Computed values

bare copper(111), inhibitor layer of methoxytrimethylsilane (bound by SiMe3(OMe) → SiC4H11O* + ½ H2), 1.48 nm² supercell / RPBE//r²SCAN+rVV10 (remark: r2SCAN+rVV10 missed its lab check on layers' densities and losses; the full layer is bonded otherwise than a lone molecule; the full layer is unfavourable at 200 °C and 100 Pa; this layer may not form) / differential reaction energy per molecule between coverages of 2 and 2.7 nm⁻²: 2.03 eV / differential reaction energy per molecule between coverages of 2.7 and 3.4 nm⁻²: 3.79 eV